compound, space group, system, functional, remark, formation energy [eV]
AuSb2Sn, I-42d, "neutral gold-on-antimony antisite defect, supercell size: 32 atoms, reference: pure elements", SevenNet-l3i5 (machine-learned potential), -, 0.53
Ge3OZr5, P63/mcm, "neutral missing zirconium atom (17-fold site), supercell size: 36 atoms, reference: pure elements", DFT (LDA), doubtful: it includes the strain energy of another functional's geometry, 2.89
Ca2IrO4, Cmmm, "neutral missing calcium atom, supercell size: 28 atoms, reference: pure elements", DFT-HSE06, doubtful: it includes the strain energy of another functional's geometry, 6.80
BaCoSi, P4/nmm, "neutral native barium interstitial, supercell size: 24 atoms, reference: pure elements", MACE-MPA-0 (machine-learned potential), -, 1.96
NaMoO2, P-1, "neutral Mo-on-Na antisite (site 2 of 2), 32-atom cell, from the pure elements", DFT-r2SCAN, -, 6.88
La6Se8Y, I4/mmm, "neutral missing selenium atom (6-fold site), supercell size: 30 atoms, reference: pure elements", PET-OMat-S (machine-learned potential), -, 4.78
K4NbO12Ta3, Im-3m, "neutral native oxygen interstitial, supercell size: 40 atoms, reference: pure elements", DFT-PBEsol, -, 1.70
IrNiScTi, F-43m, "neutral scandium-on-iridium antisite defect, supercell size: 32 atoms, reference: pure elements", r2SCAN+rVV10, -, 3.38